{"formula": "hexagonal YGaO3", "sg": "P63cm", "case": "Fe substituting for Ga, 1 in 6", "xc": "N12-SX", "calculated gap between filled and empty levels [eV]": 2.685, "net spin moment of the cell [μB]": 5, "largest spin moment on one atom [μB]": 4.053}